We ran r2SCAN on ScTlTe$_2$ (space group No. 166) and found that its modulus of elasticity in shear is 22 GPa and its tensile modulus is 56 GPa.

We ran r2SCAN on a neutral missing O atom in Pd$_3$NaO$_4$ (space group No. 223) (O-rich conditions) and found that its E$_f$ is 2.8 eV.

We ran r2SCAN on MnRe$_3$Ta$_2$ (space group No. 194) and found that its energy cost of the most favourable interchange of two atoms of different species is 0.20 eV.

When Mg2Ag3Ga3 (space group Pmmm) is calculated with r2SCAN, the ΔH$_f$ is -0.1 eV atom⁻¹.

We ran r²SCAN+rVV10 on a (11$\bar{2}$0) slab of Au$_2$PdTe$_6$ (space group No. 162) and found that its E$_{vac}$ − E$_F$ is 4.7 eV.

We ran r2SCAN on a (10$\bar{1}$0) slab of Ru$_3$Cr (space group No. 194) and found that its E$_{vac}$ − E$_F$ is 4.6 eV.

When GaZr (space group No. 62) is calculated with r2SCAN, the modulus of elasticity in shear is 83 GPa and the tensile modulus is 204 GPa.

When a F atom occupying an O lattice site in tetracalcium phosphate (Ca$_4$O$_9$P$_2$) is calculated with the study of a defect in HSE06 (with r²SCAN's lattice and size correction), the acceptor transition level of the defect above the valence band maximum (HSE06) is 3.61 eV, the HSE06 ionization energy of the deepest defect level, measured from the nearer band edge is 2.62 eV and the dopant donor ionisation energy from the conduction-band edge calculated with HSE06 is 2.62 eV.